First-principles data

## initially bare monoclinic ZrO2(-111), after adsorbing 1.5 HBr per nm², 1.33 nm² cell
HSE06//r2SCAN+rVV10 results
shift of the vacuum level from the unmodified surface, relative to the potential deep in the slab: 0.31 eV

## TaLiO3 (R3c, No. 161), LiNbO3-type structure, in uniaxial strain normal to (0001), lateral lattice held
r2SCAN meta-GGA results
P-wave modulus M at small strain: 291 GPa

## a-In–Ga–Zn–O with cation ratio In:Ga:Zn = 3:1:2, O atom (bonded to 2 In and 2 Zn; to 1 In and 2 Zn without the defect; 2.50 Å from the defect) at interstitial H (charge -1; as H on metal; nearest metals Zn at 1.7 Å, In at 2.0 Å, Ga at 2.9 Å, Zn at 2.9 Å and Zn at 3.2 Å)
LAK on r2SCAN geometries results
remark: such values missed their lab check; a learned potential made the glass; usually not the lowest form at this charge
oxygen-17 quadrupolar coupling C_Q: -2.69 MHz

## Hg2Rb (Imma, No. 74), r2SCAN structure, axes a < b < c
LAK results
Sharvin conductance per unit area through the (111) plane: 0.352 ×10¹⁵ S/m²

## a-In–Ga–Zn–O with cation ratio In:Ga:Zn = 4:2:3, O atom (bonded to 3 In and 1 Zn; 3.67 Å from the defect) at interstitial H (charge +1; as a hydroxyl; nearest metals Ga at 2.4 Å, In at 2.7 Å, Ga at 2.8 Å, In at 2.8 Å and In at 2.8 Å)
HSE06 on r2SCAN geometries results
remark: such values missed their lab check; a learned potential made the glass
oxygen-17 quadrupolar coupling C_Q: -2.32 MHz

## Heusler AlHfNi2, averaged over orientations, single crystal with fully diffuse surfaces
RPBE + a Boltzmann size-effect model results
remark: not checked against measurements; its bulk resistivity comes from a calculation that missed its lab check
electrical resistivity as a 5 nm thin film at 295 K: 46.8 micro-ohm cm
electrical resistivity as a 10 nm thin film at 295 K: 41.2 micro-ohm cm
electrical resistivity as a 20 nm thin film at 295 K: 38.6 micro-ohm cm
electrical resistivity as a 50 nm thin film at 295 K: 37.1 micro-ohm cm

## ZB InP, P on the In site (P(In)), charge 0, atom: In with 4 P at 2.52 to 2.58 Å, 4.1 Å from the defect
r2SCAN ΔSCF results
remark: such values missed their lab check, which had only other elements; one k-point can split like atoms by about 0.3 eV
In 3d XPS chemical shift relative to the defect-free host: -0.25 eV
In 3d initial-state CLS vs. defect-free bulk: -0.25 eV
core-hole screening component of the indium 3d XPS chemical shift vs. the defect-free crystal: 0.00 eV

## gas-phase dissociative electron attachment e⁻ + SiH2Et2 → SiHEt2⁻ + H
ωB97M-V//ωB97X-D3(BJ) results
remark: not checked against measurements
minimum energy thermochemically required for the reaction at 0 K: 2.89 eV

## gas-phase dissociative ionization e⁻ + toluene → C7H7⁺ (SMILES Cc1[c]cccc1) + H + 2 e⁻
CCSD(T)//ωB97X-D3(BJ) results
minimum energy thermochemically required for the reaction at 0 K: 12.77 eV

## low-density a-InGaZnO4 (ρ = 4.75 g/cm³), O atom (bonded to 1 In and 2 Ga; 3.34 Å from the defect) at an O vacancy (charge 0; the missing O was bonded to 1 In, 1 Ga and 2 Zn; nearest metals Zn at 2.1 Å, Ga at 2.2 Å, In at 2.3 Å, Zn at 2.4 Å and Zn at 3.0 Å)
r2SCAN meta-GGA results
remark: such values missed their lab check; a learned potential made the glass
oxygen-17 quadrupolar coupling C_Q: 6.14 MHz
quadrupole asymmetry parameter η: 0.04

## amorphous Al2O3 slab with a coverage of 7.2 OH nm⁻², holding the O-Ru(PhEt)(Et-chd·H)* complex from addition of Ru(PhEt)(Et-chd) to O-H*, reaction Ru(PhEt)(Et-chd·H)* + H2 → RuH(PhEt)* + Et-chd·H2, 1.11 nm² cell, gas at 10 Pa
transition-state theory on rev-vdW-DF2//r2SCAN+rVV10 results
remark: not checked against measurements; a higher saddle may lie on the way; a lower path may exist; its electronic state is in doubt; one patch of a glass that a learned potential made; the slab has a lower form; with estimated vibrations
log10 of the site-normalized net reaction rate in s⁻¹ at 150 °C, with competing channels neglected: -13.1
log10 of the site-normalized net reaction rate in s⁻¹ at 250 °C, with competing channels neglected: -9.9
log10 of the site-normalized net reaction rate in s⁻¹ at 350 °C, with competing channels neglected: -7.7
log10 of the site-normalized net reaction rate in s⁻¹ at 450 °C, with competing channels neglected: -6.0

## a C vacancy near the interface of SiO2 on the polar faces of 4H-SiC, 6.4 Å into the 4H-SiC from interface 1, the Si face, (0001), of 4H-SiC against SiO2, at a site bonded to 4 Si
r2SCAN meta-GGA results
remark: one site in one model; shallow levels aren't counted
favoured charge state with the Fermi energy at the 4H-SiC VBM: 2 e
stable defect charge in the n-type limit (EF = E_CBM) of 4H-SiC: -2 e

## a Si dangling bond (backed by three O) with added OH near the interface of nitrided SiO2 on Si(001), 5.9 Å into the amorphous SiO2 from interface 1
HSE06 hybrid DFT results
remark: one site in one model; shallow levels aren't counted; a lower structure may be missing
q for all EF within the Si band gap: 0.00 e

## formation of SiH3SiH2SiH2* and HCl* from Si3H8* and Cl* on the Si-terminated (021) surface of C49-TiSi2 (lattice constants a < c < b)
RPBE//rev-vdW-DF2 results
remark: an adsorbate has partly split
activation energy relative to the separately adsorbed reactants: 1.64 eV

## N atom adsorbed on Ru(0001) at a CN precoverage of 3.9 nm⁻², 1.02 nm² cell
rev-vdW-DF2 results
remark: this method missed its lab check on clean surfaces
E_f (vs. NH3(g), H2(g)): 0.07 eV
change in adsorption energy relative to the clean surface (positive = weaker binding): 0.44 eV

## WAl5 (P6_322, No. 182)
TASK results
remark: not checked against measurements
a-axis ρ₀λ figure of merit in the constant-mean-free-path approximation: 24.4 ×10⁻¹⁶ Ω m²
c-axis ρ₀λ figure of merit in the constant-mean-free-path approximation: 27.9 ×10⁻¹⁶ Ω m²
(ρ₀λ)_avg, average over transport directions, constant mean free path: 25.4 ×10⁻¹⁶ Ω m²

## RhSi (P2_13, No. 198), C substituting for Si in an off-center position
RPBE + defect scattering theory results
remark: not checked against measurements; only the initial slope, as a whole at.% may add far less
residual resistivity per atomic percent in the dilute limit: 101 μΩ cm per at.%

## amorphous Si3N4 with 4.3×10¹⁴ cm⁻² NH2 and 4.3×10¹⁴ cm⁻² NH, reaction N-H* + HfI4 → N-HfI3* + HI at a full inhibitor layer of butanal (bound by butanal → C4H8O*; 0.9 per nm²), 1.16 nm² cell, gas at 10 Pa
transition-state theory on optB88-vdW//r2SCAN+rVV10 results
remark: not checked against measurements; its edge-sharing tetrahedra may be unusually reactive; one patch of a glass that a learned potential made; the slab has a lower form; with estimated vibrations
Arrhenius Ea of the reaction from the adsorbed state at 250 °C: 0.49 eV
log10 k_fwd (k_fwd in s⁻¹, adsorbed reactant) at 250 °C: 8.4
log10 of the reaction probability at 250 °C: 0.0

## gaseous Rh(N2), name: (dinitrogen)rhodium
ωB97M-V//ωB97X-D3(BJ) results
Rh 4d character of the added electron's orbital in the geometry-optimised anion: 99 %
root-mean-square (RMS) radius of the orbital occupied by the extra electron in the geometry-optimized anion: 1.0 angstrom

## gas-phase dissociative electron attachment e⁻ + Hacac → CH3C(O)CHC(CH2)OH + H⁻, parent molecule: acetylacetone (enol)
CCSD(T)//ωB97X-D3(BJ) results
remark: not checked against measurements
minimum energy thermochemically required for the reaction at 0 K: 3.18 eV

## N2H4 adsorbed on Mo/N-terminated β-Mo2N(001)
rev-vdW-DF2 results
remark: this method missed its lab check
ΔE_ads (negative for stable adsorption): -1.81 eV
E_f (vs. NH3(g), H2(g)): 0.08 eV

## an adlayer of Me-amd on Co/Si-terminated CoSi2(110), 1.21 nm² cell, Me-amd: N,N'-dimethylacetamidinate
rev-vdW-DF2 results
eΦ at an adsorbate coverage of 3.3 per nm²: 2.36 eV
Bader net charge per adsorbed species (mean) at 3.3/nm²: -0.75 e

## the gas-phase dissociation AlH2I⁻ → AlH2 + I⁻
ωB97M-V//ωB97X-D3(BJ) results
remark: not checked against measurements
dissociation energy at 0 K: 1.46 eV

## non-crystalline In-Ga oxide of metal composition In:Ga = 2:1, O atom (bonded to 4 In at 2.07 to 2.27 Å), defect-free, quenched sample 1
HSE06 on r2SCAN geometries results
remark: such values missed their lab check; a learned potential made the glass
oxygen-17 quadrupolar coupling C_Q: -1.40 MHz